[HSE06 ΔSCF on r2SCAN+rVV10 geometries] bare monoclinic-phase HfO2 (001) substrate, surface Hf atom (bonded to 6 O, and to C of the adsorbate; 1.2 Å below the adsorbate-free surface's top heavy atom) beside intact adsorbed CO, coverage 0.95 per nm² (remark: its lab check passed, but had no case like this; the surface is metastable, as it has a lower form; its calibration, in a metal, may not carry over; a bond of the surface opens; less sure for a transition metal in a compound): EB(Hf 4f7/2) (adsorbate-free surface E_vac = 0, calibrated to one experimental line) = 21.84 eV